a bilayer of MoSSe (S-Mo-Se from the bottom) on MoSSe (Se-Mo-S from the bottom) midway between AbA BcB and AbA CaC stacking, under a vertical pressure of 8 GPa, sites lettered from the bottom, anions in capitals; LDA (remark: not checked against measurements); energy (enthalpy) difference with respect to the AbA BcB configuration 69.10 meV per unit cell; van der Waals gap (distance between facing atomic planes) 2.511 angstrom